[rVV10] manganese ditelluride (No. 164): lowest Γ-point phonon frequency excluding acoustic modes (imaginary reported as negative) = 85.38 cm^-1
[rVV10] MnMg₂I₆ (No. 162): lowest Γ-point phonon frequency excluding acoustic modes (imaginary reported as negative) = 55.20 cm^-1
[MEAM (force field)] MoPd8 (I4/mmm): lowest Γ-point phonon frequency excluding acoustic modes (imaginary reported as negative) = 107.4 cm^-1
[PBEsol] In4GaNAs4 (I-4): lowest Γ-point phonon frequency excluding acoustic modes (imaginary reported as negative) = 58.45 cm^-1
[PBEsol] In4AlP4Sb (Cm) (remark: doubtful: it relaxed to a cell whose proportions differ from the given one's by over 8%): lowest Γ-point phonon frequency excluding acoustic modes (imaginary reported as negative) = 27.02 cm^-1
[MACE-MPA-0 (machine-learned potential)] Al₂Co₃Mo₃ (No. 155): lowest Γ-point phonon frequency excluding acoustic modes (imaginary reported as negative) = 37.85 cm^-1
[PBEsol] Mg4IrPdIn2 (P-6m2): lowest Γ-point phonon frequency excluding acoustic modes (imaginary reported as negative) = 58.00 cm^-1
[PBEsol] GaRbSbH (No. 156): lowest Γ-point phonon frequency excluding acoustic modes (imaginary reported as negative) = 72.19 cm^-1